Simulation summary

## orthorhombic Cu2PbSiS4 (space group Ama2)
r2SCAN meta-GGA results
density: 5.05 g/cm³
energy above competing phases: 20 meV/atom
cohesive energy: 3.96 eV/atom
observed: Cu2PbSiS4 (α, trigonal): density = 5.0664 g/cm³ (calculated from X-ray cell)

## triclinic H3S6O8N3 (space group P1)
r2SCAN+D4 results
density: 2.14 g/cm³
energy above competing phases: 160 meV/atom